Computed values

HSE06 hybrid DFT predicts that an As dangling bond (backed by one Al, one Ga and one In) with added Cl near the interface of Al2O3 on As-terminated In0.5Ga0.5As(001) (0.8 Å into the In0.5Ga0.5As from interface 2, the lower As-terminated (001) face of In0.5Ga0.5As against Al2O3) (remark: one site in one model; a lower structure may be missing; the passivant doesn't stay bonded at the defect; includes a wider rearrangement of the stack; the defect moves or rebonds away from this site; this method missed its lab check) has a transition level above valence band of In0.5Ga0.5As (-1/-2) of 0.10 eV.